titanium monosilicide (TiSi) [Pnma, no. 62], sulfur interstitial migration, parallel to [010] (fastest direction), S2 pressure of 1 bar, dilute-solution approximation, ignoring compound precipitation; PBEsol + harmonic transition-state theory on rescaled r2SCAN geometries and vibrations (remark: not checked against measurements); log₁₀ of the permeability Φ (atoms m⁻¹ s⁻¹) at 100 °C -28.6; log₁₀ of the permeability Φ (atoms m⁻¹ s⁻¹) at 400 °C -8.2; log₁₀ of the permeability Φ (atoms m⁻¹ s⁻¹) at 800 °C 1.3
TaB2 [P6/mmm], F migration by the interstitial mechanism, in the fastest direction, within the (001) plane, under 1 bar each of HF and H2, as if the solution stayed dilute and no compound formed; r2SCAN + harmonic transition-state theory (remark: not checked against measurements; the real crystal is probably full of vacancies, unlike this ideal one); log₁₀ of the permeability Φ (atoms m⁻¹ s⁻¹) at 100 °C -69.2; log₁₀ of the permeability Φ (atoms m⁻¹ s⁻¹) at 400 °C -30.7; log₁₀ of the permeability Φ (atoms m⁻¹ s⁻¹) at 800 °C -12.7
iridium oxide (IrO2) [P42/mnm, no. 136], phosphorus interstitial migration, parallel to [001] (fastest direction), P2 pressure of 1 bar, dilute-solution approximation, ignoring compound precipitation; RPBE + harmonic transition-state theory on rescaled r2SCAN geometries and vibrations (remark: not checked against measurements; one saddle of the network is mostly a move of host atoms, with an assumed prefactor; reaching this path from the most stable site may cost more); log₁₀ of the permeability Φ (atoms m⁻¹ s⁻¹) at 100 °C -28.9; log₁₀ of the permeability Φ (atoms m⁻¹ s⁻¹) at 400 °C -8.3; log₁₀ of the permeability Φ (atoms m⁻¹ s⁻¹) at 800 °C 1.2
Ta4N5 [I4/m, no. 87], fluorine interstitial migration, fluorine substitutes for and ejects a lattice nitrogen atom during migration, along [001], where diffusion is fastest, exposed to HF and H2 at 1 bar each, hypothetical dilute solid solution with no compound formed; PBEsol + harmonic transition-state theory on rescaled r2SCAN geometries and vibrations (remark: not checked against measurements; one hop wasn't confirmed by a DFT saddle, so a barrier may be higher); log₁₀ of the permeability Φ (atoms m⁻¹ s⁻¹) at 100 °C -69.7; log₁₀ of the permeability Φ (atoms m⁻¹ s⁻¹) at 400 °C -30.7; log₁₀ of the permeability Φ (atoms m⁻¹ s⁻¹) at 800 °C -12.4
Ta5N6 [P63/mcm, no. 193], oxygen interstitial migration, along the [001] axis of most rapid transport, exposed to H2O and H2 at 1 bar each, treated as a dilute solid solution with no compound precipitation; PBEsol + harmonic transition-state theory on rescaled r2SCAN geometries and vibrations (remark: not checked against measurements; the real crystal is probably full of vacancies, unlike this ideal one; a lower path may have been missed); log₁₀ of the permeability Φ (atoms m⁻¹ s⁻¹) at 100 °C -49.4; log₁₀ of the permeability Φ (atoms m⁻¹ s⁻¹) at 400 °C -18.3; log₁₀ of the permeability Φ (atoms m⁻¹ s⁻¹) at 800 °C -3.7
Mo3Al [Pm-3n], P migration by the interstitial mechanism, under 1 bar each of PH3 and H2, as if the solution stayed dilute and no compound formed; PBEsol + harmonic transition-state theory on rescaled r2SCAN geometries and vibrations (remark: not checked against measurements); log₁₀ of the permeability Φ (atoms m⁻¹ s⁻¹) at 100 °C -34.5; log₁₀ of the permeability Φ (atoms m⁻¹ s⁻¹) at 400 °C -8.8; log₁₀ of the permeability Φ (atoms m⁻¹ s⁻¹) at 800 °C 3.2
RuAl [Pm-3m], I migration by the interstitial mechanism, at rest I takes a site of Al and pushes that atom out, under 1 bar each of HI and H2, as if the solution stayed dilute and no compound formed; RPBE + harmonic transition-state theory on rescaled r2SCAN geometries and vibrations (remark: not checked against measurements; the lowest interstitial has a host atom off its site, which may take a high barrier to reach; the small cell strains the interstitial, raising its energy; the small cell strains the saddle, raising its energy; reaching this path from the most stable site may cost more); log₁₀ of the permeability Φ (atoms m⁻¹ s⁻¹) at 100 °C -115.5; log₁₀ of the permeability Φ (atoms m⁻¹ s⁻¹) at 400 °C -56.4; log₁₀ of the permeability Φ (atoms m⁻¹ s⁻¹) at 800 °C -28.9
vanadium aluminum carbide (V2AlC) [P63/mmc, no. 194], nitrogen interstitial migration, fastest direction, in the (001) plane, at 1 bar N2, assuming a dilute solution and no compound formation; RPBE + harmonic transition-state theory on rescaled r2SCAN geometries and vibrations (remark: not checked against measurements; one saddle of the network is mostly a move of host atoms, with an assumed prefactor); log₁₀ of the permeability Φ (atoms m⁻¹ s⁻¹) at 100 °C -4.2; log₁₀ of the permeability Φ (atoms m⁻¹ s⁻¹) at 400 °C 5.6; log₁₀ of the permeability Φ (atoms m⁻¹ s⁻¹) at 800 °C 10.2
Ta2C [P-3m1], N migration by the interstitial mechanism, in the fastest direction, within the (001) plane, under 1 bar each of NH3 and H2, as if the solution stayed dilute and no compound formed; PBEsol + harmonic transition-state theory on rescaled r2SCAN geometries and vibrations (remark: not checked against measurements; one saddle of the network is mostly a move of host atoms, with an assumed prefactor; beyond the dilute limit, so only a formal value); log₁₀ of the permeability Φ (atoms m⁻¹ s⁻¹) at 100 °C -3.5; log₁₀ of the permeability Φ (atoms m⁻¹ s⁻¹) at 400 °C 8.5; log₁₀ of the permeability Φ (atoms m⁻¹ s⁻¹) at 800 °C 14.3
tantalum (Ta) [Im-3m, no. 229], phosphorus interstitial migration, P_P2 = 1 bar, hypothetical dilute solution with compound formation suppressed; RPBE + harmonic transition-state theory on rescaled r2SCAN geometries and vibrations (remark: not checked against measurements; beyond the dilute limit, so only a formal value); log₁₀ of the permeability Φ (atoms m⁻¹ s⁻¹) at 100 °C 9.6
ruthenium monosilicide (RuSi) [Pm-3m, no. 221], bromine interstitial migration, migrating bromine ejects and replaces a lattice silicon atom, exposed to HBr and H2 at 1 bar each, for a hypothetical dilute solution that forms no compound; PBEsol + harmonic transition-state theory on rescaled r2SCAN geometries and vibrations (remark: not checked against measurements; the small cell strains the interstitial, raising its energy; the small cell strains the saddle, raising its energy; one saddle of the network is mostly a move of host atoms, with an assumed prefactor; the barrier differs much at the rougher settings that chose the path); log₁₀ of the permeability Φ (atoms m⁻¹ s⁻¹) at 100 °C -143.7; log₁₀ of the permeability Φ (atoms m⁻¹ s⁻¹) at 400 °C -72.0; log₁₀ of the permeability Φ (atoms m⁻¹ s⁻¹) at 800 °C -38.7
Ta2N [P-31m], He migration by the interstitial mechanism, in the fastest direction, within the (001) plane, under 1 bar of He, as if the solution stayed dilute and no compound formed; RPBE + harmonic transition-state theory on rescaled r2SCAN geometries and vibrations (remark: not checked against measurements; reaching this path from the most stable site may cost more); log₁₀ of the permeability Φ (atoms m⁻¹ s⁻¹) at 100 °C -53.7; log₁₀ of the permeability Φ (atoms m⁻¹ s⁻¹) at 400 °C -22.7; log₁₀ of the permeability Φ (atoms m⁻¹ s⁻¹) at 800 °C -8.3